First-principles data

Q: What does MACE-MPA-0 (machine-learned potential) give for N1 P3 Pt2 (space group P21) (uniaxial [010] strain of -4.5%)?
A: The lowest q = 0 optical phonon frequency ν_opt (minus sign if imaginary) is 90.96 cm-1.